DFT results

## Mg2AsI [R3m, no. 160], V_As^0, pure-element reservoirs, 28-atom supercell
LDA results
remark: doubtful
E_f: 2.60 eV

## Rh [Fm-3m], neutral Rh vacancy, 27-atom cell, from the pure elements
LAK results
remark: doubtful: it includes the strain energy of another functional's geometry
E_f: 1.28 eV
measured: Rh (Fm-3m): vacancy formation energy = 1.9 eV (from non-linear high-temperature specific heat, modulation calorimetry)